r2SCAN gives LiSbO3 (space group Pnna, No. 52) a per-axis rms displacement of Li atoms from equilibrium at 0 K of 0.091 Å, a per-axis rms displacement of Sb atoms from equilibrium at 0 K of 0.029 Å and a per-axis rms displacement of O atoms from equilibrium at 0 K of 0.054 Å.
r2SCAN gives RbIn3Cr2O14H6 (space group R-3m, No. 166) a per-axis rms displacement of Rb atoms from equilibrium at 0 K of 0.051 Å, a per-axis rms displacement of In atoms from equilibrium at 0 K of 0.037 Å, a per-axis rms displacement of Cr atoms from equilibrium at 0 K of 0.043 Å, a per-axis rms displacement of O atoms from equilibrium at 0 K of 0.066 Å and a per-axis rms displacement of H atoms from equilibrium at 0 K of 0.141 Å.
r2SCAN predicts that RuMgNd2O6 (space group P21/c, No. 14) has a per-axis rms displacement of Nd atoms from equilibrium at 0 K of 0.033 Å, a per-axis rms displacement of Mg atoms from equilibrium at 0 K of 0.047 Å, a per-axis rms displacement of Ru atoms from equilibrium at 0 K of 0.030 Å and a per-axis rms displacement of O atoms from equilibrium at 0 K of 0.056 Å.
r2SCAN predicts that Cd3SiO5 (space group P4/nmm, No. 129) has a per-axis rms displacement of Cd atoms from equilibrium at 0 K of 0.040 Å, a per-axis rms displacement of Si atoms from equilibrium at 0 K of 0.041 Å and a per-axis rms displacement of O atoms from equilibrium at 0 K of 0.058 Å.
r²SCAN+rVV10 gives FrBr2 (space group I4/mmm, No. 139) a per-axis rms displacement of Fr atoms from equilibrium at 0 K of 0.048 Å and a per-axis rms displacement of Br atoms from equilibrium at 0 K of 0.060 Å.
r2SCAN gives Sr6Mg23 (space group Fm-3m) a per-axis rms displacement of Sr atoms from equilibrium at 0 K of 0.050 Å and a per-axis rms displacement of Mg atoms from equilibrium at 0 K of 0.067 Å.
r2SCAN gives InRhTm4 (space group F-43m, No. 216) a per-axis rms displacement of Tm atoms from equilibrium at 0 K of 0.036 Å, a per-axis rms displacement of Rh atoms from equilibrium at 0 K of 0.041 Å and a per-axis rms displacement of In atoms from equilibrium at 0 K of 0.039 Å.
r2SCAN predicts that Ca2Hf3S8 (space group C2/m) has a per-axis rms displacement of Ca atoms from equilibrium at 0 K of 0.054 Å, a per-axis rms displacement of Hf atoms from equilibrium at 0 K of 0.035 Å and a per-axis rms displacement of S atoms from equilibrium at 0 K of 0.052 Å.
r2SCAN gives KLiS (space group P4/nmm) a per-axis rms displacement of K atoms from equilibrium at 0 K of 0.063 Å, a per-axis rms displacement of Li atoms from equilibrium at 0 K of 0.090 Å and a per-axis rms displacement of S atoms from equilibrium at 0 K of 0.057 Å.
r2SCAN predicts that α-Na3PO4 has a per-axis rms displacement of Na atoms from equilibrium at 0 K of 0.067 Å, a per-axis rms displacement of P atoms from equilibrium at 0 K of 0.043 Å and a per-axis rms displacement of O atoms from equilibrium at 0 K of 0.064 Å.
r²SCAN+rVV10 predicts that MnHfSe4 (space group P2/m) has a per-axis rms displacement of Mn atoms from equilibrium at 0 K of 0.044 Å, a per-axis rms displacement of Hf atoms from equilibrium at 0 K of 0.037 Å and a per-axis rms displacement of Se atoms from equilibrium at 0 K of 0.042 Å.
r²SCAN+rVV10 gives AgNd3SiSe7 (space group P63, No. 173) a per-axis rms displacement of Ag atoms from equilibrium at 0 K of 0.045 Å, a per-axis rms displacement of Nd atoms from equilibrium at 0 K of 0.037 Å, a per-axis rms displacement of Si atoms from equilibrium at 0 K of 0.047 Å and a per-axis rms displacement of Se atoms from equilibrium at 0 K of 0.042 Å.
r²SCAN+U gives TiCrLaCaO6 (space group Pc, No. 7) a per-axis rms displacement of Ca atoms from equilibrium at 0 K of 0.049 Å, a per-axis rms displacement of La atoms from equilibrium at 0 K of 0.033 Å, a per-axis rms displacement of Cr atoms from equilibrium at 0 K of 0.035 Å, a per-axis rms displacement of Ti atoms from equilibrium at 0 K of 0.037 Å and a per-axis rms displacement of O atoms from equilibrium at 0 K of 0.056 Å.
r2SCAN predicts that antiperovskite BiMg3N has a per-axis rms displacement of Mg atoms from equilibrium at 0 K of 0.058 Å, a per-axis rms displacement of Bi atoms from equilibrium at 0 K of 0.032 Å and a per-axis rms displacement of N atoms from equilibrium at 0 K of 0.057 Å.
r²SCAN+U gives Ru2NiSr6O12 (space group C2/m, No. 12) a per-axis rms displacement of Sr atoms from equilibrium at 0 K of 0.040 Å, a per-axis rms displacement of Ni atoms from equilibrium at 0 K of 0.037 Å, a per-axis rms displacement of Ru atoms from equilibrium at 0 K of 0.029 Å and a per-axis rms displacement of O atoms from equilibrium at 0 K of 0.060 Å.
r2SCAN predicts that Cu2SrGeS4 (space group P3221, No. 154) has a per-axis rms displacement of Sr atoms from equilibrium at 0 K of 0.046 Å, a per-axis rms displacement of Cu atoms from equilibrium at 0 K of 0.053 Å, a per-axis rms displacement of Ge atoms from equilibrium at 0 K of 0.040 Å and a per-axis rms displacement of S atoms from equilibrium at 0 K of 0.052 Å.
r2SCAN gives CdSiN2 (space group Pna21, No. 33) a per-axis rms displacement of Cd atoms from equilibrium at 0 K of 0.036 Å, a per-axis rms displacement of Si atoms from equilibrium at 0 K of 0.039 Å and a per-axis rms displacement of N atoms from equilibrium at 0 K of 0.050 Å.
r2SCAN gives VN (space group I41md, No. 109) a per-axis rms displacement of V atoms from equilibrium at 0 K of 0.031 Å and a per-axis rms displacement of N atoms from equilibrium at 0 K of 0.047 Å.
r²SCAN+U gives MnNa2P2O7 (space group P-1, No. 2) a per-axis rms displacement of Na atoms from equilibrium at 0 K of 0.076 Å, a per-axis rms displacement of Mn atoms from equilibrium at 0 K of 0.045 Å, a per-axis rms displacement of P atoms from equilibrium at 0 K of 0.043 Å and a per-axis rms displacement of O atoms from equilibrium at 0 K of 0.065 Å.
r²SCAN+rVV10 predicts that Ca2BiF (space group P21/c) has a per-axis rms displacement of Ca atoms from equilibrium at 0 K of 0.056 Å, a per-axis rms displacement of Bi atoms from equilibrium at 0 K of 0.037 Å and a per-axis rms displacement of F atoms from equilibrium at 0 K of 0.061 Å.
r²SCAN+rVV10 predicts that 3R-WS2 (space group R3m) has a per-axis rms displacement of W atoms from equilibrium at 0 K of 0.027 Å and a per-axis rms displacement of S atoms from equilibrium at 0 K of 0.043 Å.
r²SCAN+U predicts that SnNiF6 (space group R-3, No. 148) has a per-axis rms displacement of Ni atoms from equilibrium at 0 K of 0.041 Å, a per-axis rms displacement of Sn atoms from equilibrium at 0 K of 0.034 Å and a per-axis rms displacement of F atoms from equilibrium at 0 K of 0.063 Å.
r2SCAN predicts that NbZrP (space group Pnma, No. 62) has a per-axis rms displacement of Zr atoms from equilibrium at 0 K of 0.034 Å, a per-axis rms displacement of Nb atoms from equilibrium at 0 K of 0.031 Å and a per-axis rms displacement of P atoms from equilibrium at 0 K of 0.044 Å.
r²SCAN+rVV10 predicts that RbKZn2Sb2 (space group P-3m1) has a per-axis rms displacement of Rb atoms from equilibrium at 0 K of 0.055 Å, a per-axis rms displacement of K atoms from equilibrium at 0 K of 0.065 Å, a per-axis rms displacement of Zn atoms from equilibrium at 0 K of 0.049 Å and a per-axis rms displacement of Sb atoms from equilibrium at 0 K of 0.044 Å.